At the LDA level, Ba2Ca2As2O (I4/mmm, tetragonal) (remark: doubtful: it includes the strain energy of another functional's geometry) shows a formation energy from the elements of -1.86 eV per atom.

At the r²SCAN level, Na2AgTlBr6 (R3, rhombohedral) shows a formation energy from the elements of -1.16 eV per atom.

At the RPA@r2SCAN level, ZrAl2Si (I4/mmm, tetragonal) (remark: doubtful: it includes the strain energy of another functional's geometry) shows a formation energy from the elements of -0.46 eV per atom.

According to HSE06, Zr2BTe (P6_3/mmc, hexagonal) has a formation energy from the elements of -0.98 eV per atom.

At the LDA level, MnFeAl (P4/nmm) (remark: doubtful) shows a formation energy from the elements of -0.29 eV per atom.

According to PBEsol+D3, chalcopyrite AuInTe2 has a formation energy from the elements of -0.03 eV per atom.

According to r²SCAN, Ni3InSn2 (P6/mmm, hexagonal) has a formation energy from the elements of -0.24 eV per atom.

At the PBEsol level, CaBe2PAs (I4mm, tetragonal) shows a formation energy from the elements of -0.62 eV per atom.

According to r²SCAN, Al7P3Bi2Sb2 (R3m, rhombohedral) has a formation energy from the elements of -0.29 eV per atom.

At the r²SCAN level, ZrRu4Zn2Ge (P4/mmm) shows a formation energy from the elements of -0.29 eV per atom.

At the r²SCAN level, YSc2Ni3 (P4/mmm) shows a formation energy from the elements of -0.42 eV per atom.

According to PET-OMat-S (machine-learned potential), Co2Si (P63/mmc) has a formation energy from the elements of -0.37 eV per atom. As measured, Co2Si (Pnma) has a formation enthalpy of -27.6 kcal/mol (298 K, listed as formation energy).

According to MACE-MPA-0 (machine-learned potential), Au3ZnAl2 (P4/mmm) has a formation energy from the elements of -0.26 eV per atom.

According to PBEsol, In2AlAs2Sb (P3m1, trigonal) has a formation energy from the elements of -0.15 eV per atom.

At the LDA level, FeRhCu4 (Amm2, orthorhombic) (remark: doubtful: it includes the strain energy of another functional's geometry) shows a formation energy from the elements of 0.12 eV per atom.

According to MACE-MPA-0 (machine-learned potential), Hf3N4 (C2/m, monoclinic) has a formation energy from the elements of -1.73 eV per atom.